When the reaction CH3OH* → CH2OH* + H* on Mo(321) is calculated with optB88-vdW//rev-vdW-DF2 (remark: the same calculation in rev-vdW-DF2 missed its lab check), the activation energy from the adsorbed reactant is 0.75 eV and the apparent activation barrier, referenced to the gas-phase reactant is -0.30 eV.
We ran RPBE//rev-vdW-DF2 on the reaction Rh(C2H4)2(Cp)* → Rh(C2H4)(Cp)* + C2H4* on Rh(111) (remark: a lower path, on which other bonds change too, may exist; the reactant is unbound in this method, so this means little) and found that its activation energy from the adsorbed reactant is 1.50 eV.
We ran rev-vdW-DF2 on the reaction Ru(EtCp)(dmpd)* → Ru(dmpd)* + (EtCp)* on Ru(0001) precovered with 0.6 (EtCp) per nm² (1.59 nm² cell, dmpd: 2,4-dimethylpentadienyl) (remark: this method missed its lab check on clean surfaces' barriers; DFT didn't follow the whole path; the saddle is mainly another motion than the bond's breaking) and found that its activation energy from the adsorbed reactant is 1.10 eV.
When the elementary step HCHO* → CH2* + O* on Si-terminated MoSi2(10-11) (hexagonal phase) is calculated with optB88-vdW//rev-vdW-DF2 (remark: the same calculation in rev-vdW-DF2 missed its lab check), the activation energy from the adsorbed reactant is 0.89 eV and the apparent activation barrier, referenced to the gas-phase reactant is -1.01 eV.